Compound & System & Functional & Remark & Energy barrier from the adsorbed reactants to the transition state [eV] & ΔETS vs. isolated reactants [eV] & Reverse barrier from the adsorbed products [eV] \\
\hline
α-cristobalite SiO2(101) with 4.9 single silanols per nm² & etch step (*CH2)Si(CH3)3 + HF(g) → *CH3 + SiF(CH3)3(g) (HF breaking the last Si-C back bond), 1.63 nm² cell & HSE06-D3(BJ)//r2SCAN+rVV10 with a CCSD(T) cluster correction & r2SCAN+rVV10 missed its lab check on barriers & 1.67 & 1.06 & 2.88 \\